Calculated properties

According to harmonic transition-state theory on r2SCAN+rVV10//rev-vdW-DF2, Al(Me-amd)I* + I* formation from Al(Me-amd)I2* on the Al/Co-terminated (110) facet of CoAl (Me-amd: N,N'-dimethylacetamidinate) (remark: the same calculation in rev-vdW-DF2 missed its lab check on barriers; an adsorbate has partly split; the slab's lower magnetic state isn't used) has a log10 k_fwd (s⁻¹) at 200 °C of 10.4, a log10 k_fwd (s⁻¹) at 300 °C of 10.8 and a log10 k_fwd (s⁻¹) at 400 °C of 11.1. According to r2SCAN+rVV10, a coherent epitaxial Co film on Ag(100) (1 ML) has a work function (WF) of 4.35 eV, a minimum interatomic distance between the first monolayer and substrate Ag of 2.68 angstrom, a first-layer Bader charge per atom of 0.15 e, a top-layer spin magnetic moment per atom (Hirshfeld, absolute value) of 2.00 μ_B and an ε_d − E_F (top layer) of -1.12 eV. At the r²SCAN level, wurtzite AlN doped with Zr (6.25% of cation sites), charge-compensated by cation vacancies (2.08% of cation sites) ((0001) film, +2% epitaxial strain, one Al44Zr3N48 SQS supercell, single-domain state) (remark: not checked against measurements) shows an elastic modulus C11 of 337 GPa, an elastic modulus C12 of 115 GPa, an elastic modulus C13 of 108 GPa, an elastic modulus C33 of 267 GPa and an elastic modulus C44 of 122 GPa. At the rev-vdW-DF2 level, PH3 adsorbed on Al/Rh-terminated RhAl(110) shows a vibrational zero-point energy change accompanying adsorption of 0.1 eV, a total net Bader charge summed over the adsorbate atoms of 0.17 e, a work function change upon adsorption at one adsorbate per 1.01 nm² of -0.58 eV and an upper end of the adsorbate's harmonic vibrational spectrum of 2329 cm^-1. At the r2SCAN+rVV10 level, scandium-doped zinc blende GaN, 50 at.% on the cation sublattice (no applied stress, one SQS realization with cell contents Ga24Sc24N48) shows a CN_eff(Ga) of 4.0, a mean bond length of gallium atoms of 1.972 angstrom, a CN_eff(Sc) of 4.0, a mean bond length of scandium atoms of 2.081 angstrom, a CN_eff(N) of 3.9 and a mean bond length of nitrogen atoms of 2.019 angstrom. At the harmonic transition-state theory on optB88-vdW//rev-vdW-DF2 level, breakdown of Mo(CO)2(NO) already adsorbed on molybdenum (111) into Mo(CO)(NO)* and CO* (remark: the same calculation in rev-vdW-DF2 missed its lab check on barriers; further bonds break past the saddle) shows a log10 k_fwd (s⁻¹) at 200 °C of 12.3, a log10 k_fwd (s⁻¹) at 300 °C of 12.5, a log10 k_fwd (s⁻¹) at 400 °C of 12.5 and a log₁₀(k_−1/s⁻¹), reverse step, per site with θ = 1 for each reacting adsorbate, T = 300 °C of 11.7. According to transition-state theory on r2SCAN+rVV10, the reaction O-H* + Hf(MeCp)2Me(OMe) → O-Hf(MeCp)2Me* + MeOH (Hf(MeCp)2Me(OMe) = methoxo(methyl)bis(methylcyclopentadienyl)hafnium) at a full inhibitor layer of trimethoxy(propyl)silane (bound by Si(nPr)(OMe)3 + H* → SiC5H13O2* + CH4O; 2.5 per nm²) on amorphous HfO2 with 6.7 OH/nm² (surface cell area 1.19 nm², p = 10 Pa) (remark: not checked against measurements; a structure isn't fully relaxed; from a constrained structure, not a true saddle; one patch of a glass that a learned potential made; with estimated vibrations) has a log10 of the pre-exponential factor for the reaction from the adsorbed state in s⁻¹ at 250 °C of 10.8 and a log10[k(250 °C)/s⁻¹] for the adsorbed precursor state reacting of -33.8. According to CCSD(T)//ωB97X-D3(BJ), the gas-phase dissociative ionization e⁻ + SnF2I → SnFI + F⁺ + 2 e⁻ (remark: not checked against measurements) has a thermodynamic energy threshold E_thr at 0 K of 20.29 eV. According to DD-r2SCAN, Si on Zr's site next to interstitial H in monoclinic ZrO2 in P21/c (in its lowest form at each charge) (remark: not checked against measurements) has a minimum eigenvalue of the elastic dipole tensor P(q = -1), electron chemical potential at the VBM (positive for a defect that expands the host) of 5.9 eV, an intermediate principal double-force moment of the defect (elastic dipole, positive = expansive), charge -1, Fermi level at the top of the valence band of 11.0 eV and a maximum principal elastic dipole, charge -1, E_F − E_VBM = 0 (positive for expansion) of 14.7 eV. According to LDA on r2SCAN geometries, the inversion domain boundary of the type IDB* on (10-10) in gallium nitride (GaN) in P63mc (2% in-plane biaxial tension (strain)) (remark: not checked against measurements) has a fault energy per unit area of 264 mJ/m². According to r2SCAN-D4//ωB97X-D3(BJ), the gas-phase dissociative electron attachment e⁻ + MoO2(NMe2)2 → MoO(NMe2)2⁻ + O (remark: not checked against measurements) has a thermodynamic energy threshold E_thr at 0 K of 6.43 eV. At the HSE06 (relaxed in HSE06) level, an O vacancy with two H inside, in amorphous InGaZnO (cation ratio In:Ga:Zn = 1:1:2) (site average) (remark: a learned potential made the glass; not checked against measurements) shows an energy of reaction per H for incorporation of H from H2 gas into the vacancy, q = 0 before and 0 after filling, E_F at CBM (negative = exothermic) of 0.15 eV and an energy of reaction per H for incorporation of H from H2 gas into the vacancy, q = +2 before and 0 after filling, E_F at CBM (negative = exothermic) of -0.19 eV. At the r2SCAN on r2SCAN+rVV10 geometries level, a surface Ru atom (bonded to 6 Al and 4 Ru, and to O and Mo of the adsorbate; level with the adsorbate-free surface's top heavy atom) beside intact adsorbed MoO2Cl2 on RuAl(110) (clean surface) (coverage 1.00 × 10¹⁴ cm⁻²) (remark: partly dissociated, with a bond stretched by over 18%; at best metastable, as a reacted form is lower) shows a Ru Bader charge (ground state) of -1.32 e and a final-state Bader charge of Ru, including the core-hole charge of -1.28 e. According to LAK on r2SCAN geometries, a Zn atom (bonded to 5 O; to 6 O without the defect; 2.62 Å from the defect) at an O vacancy (charge 0; the missing O was bonded to 1 In, 1 Ga and 2 Zn; nearest metals Ga at 1.7 Å, In at 1.9 Å, Zn at 2.0 Å, Zn at 2.6 Å and Ga at 2.8 Å) in amorphous indium gallium zinc oxide with an atomic ratio of In:Ga:Zn = 2:1:3 (remark: such values missed their lab check; a learned potential made the glass; it may ionize in a larger cell) has a ⁶⁷Zn C_Q of 20.8 MHz. At the ωB97X-D3(BJ) level, the product complex of the gas-phase ligand exchange HfCl4 + Al(C2H5)3 → Hf(C2H5)Cl3 + Al(C2H5)2Cl (singlet) shows a separation of the aluminum and chlorine atoms between which the reaction forms a bond of 2.29 angstrom and an aluminum-chlorine bond order from Mayer analysis for the bond that the reaction forms of 0.62. According to DD-PBE0 on HSE06 geometries, a C-for-O substitution in monoclinic Ga2O3 (charge +3, spin 1/2, on the O site with 3 Ga at a mean 1.91 Å, about C1 symmetry, nucleus: O with 1 C at 1.40 Å and 2 Ga at 1.95 to 2.04 Å, 1.4 Å from the atom with the most spin) (remark: this charge is never the stable one) has a ¹⁷O hyperfine coupling (A_xx + A_yy + A_zz)/3 of -24.2 MHz, a ¹⁷O anisotropic HFCC A_aniso (A∥ = A_iso + 2A_aniso) of -17.2 MHz, a ¹⁷O quadrupole coupling constant of 8.33 MHz and an integrated spin magnetization in the atom's Voronoi volume of 0.095 electrons. According to r2SCAN on r2SCAN+rVV10 geometries, one triplet O2 molecule in a-SiO2 (1 OH per 6 Si, Si36O75H6 supercell) (at the bottleneck of one simulation cell, centered 0.63 Å from the nearest atom of the unperturbed glass, shortest guest–host contact O···H 1.97 Å) (remark: not checked against measurements; the glass is a bond-switching model; the search can miss sites where the gas takes an electron or reacts) has a permeation barrier (highest point on the lowest-barrier path through the glass, relative to the free gas) of 0.93 eV and a diffusion barrier (highest point on the lowest-barrier path through the glass, relative to the lowest-energy site) of 1.02 eV. According to HSE06, wurtzite Al0.83Sc0.17N with La on 16.7% of the cation sites (stress-free, one quasi-random Al32Sc8La8N48 cell) has a clamped static relative permittivity perpendicular to the c axis of 11.97 and an ε_33^S (static) of 14.50. According to rev-vdW-DF2, Si-terminated IrSi(011) slab (axes b < a < c) carrying adsorbed SiH3Cl (remark: this method missed its lab check on binding energies; some starts fell apart, so it may be short-lived) has a harmonic Gibbs free energy of adsorption at 10 Pa and 200 °C of 0.69 eV, a harmonic Gibbs free energy of adsorption at 10 Pa and 300 °C of 0.90 eV and a harmonic Gibbs free energy of adsorption at 10 Pa and 400 °C of 1.11 eV. According to r2SCAN+rVV10, N-adsorbed Al(111) (θ = 14.5 N/nm², initially adsorbate-free surface) (periodic surface cell, 0.83 nm² in area) (remark: a rebuilt layer, which a real surface needn't reach; from a provisional projection) has a mean ICOHP before the modification step for the back bonds to aluminum that remain intact, at a lifted surface aluminum atom bonded to 3 of the added nitrogen atoms of -2.22 eV and an average ICOHP of the intact back bonds to Al after modification, for a lifted surface Al atom bonded to 3 added N of -0.50 eV. According to PW6B95-D3(BJ)//ωB97X-D3(BJ), the gas-phase reaction Ru(dmbd)(CO)2 + cyclo[NHSiH2NHSiH2] → RuH(cyclo[NSiH2NHSiH2])(dmbd)(CO)2 (second reactant: a molecular model of a silazane ring of two Si; surface modeled: silicon nitride; dmbd: 2,3-dimethylbutadiene) (remark: not checked against measurements; the pair has a much lower bound form, so the molecule may stay on the site instead; a structure keeps a stray imaginary mode) has an enthalpy change of the reaction at 298 K of 7.1 kJ mol⁻¹. At the ωB97M-V/C-PCM//B3LYP-D4 level, the aqueous reaction in which F⁻ breaks the Ge-Ge bond of the Ge model cluster Ge(GeH3)3-GeH3 (3 extra explicit H2O, [etchant] = 1 M, direct route, no adduct) (remark: this method missed its lab check; the change with temperature is unreliable; ωB97M-V's barriers for Ge and SiGe are far above those from measured etch rates) shows a log10(k_Eyring/s⁻¹) per bond at 80 °C with 1 mol/L etchant of -13.0. According to RPBE ΔSCF on r2SCAN+rVV10 geometries, a C atom (in C4H10AlO; bonded to H, O and 2 C) of reacted AlMe2(OiPr) (split into C4H10AlO (on Ir and O) and CH3 (on O)) on Ir(111), with a quarter layer of O in fcc hollows (2×2) (coverage 0.98 per nm²) (remark: not checked against measurements; other products may be lower) has a core-level C 1s binding-energy shift (relative to C bonded to H, O and 2 C in gaseous AlMe2(OiPr), after adding the adsorbate-free surface's work function) of -0.39 eV. At the PBEsol level, a Mo vacancy defect in α-MoSi2 (remark: not checked against measurements) shows a lowest principal elastic dipole moment (positive sign: defect expands the lattice) of -5.3 eV, a middle principal value of the elastic dipole tensor P_ij (positive = expands the crystal) of -5.3 eV and a highest principal component of the elastic dipole tensor, P_max (positive for expansion of the host) of -1.3 eV.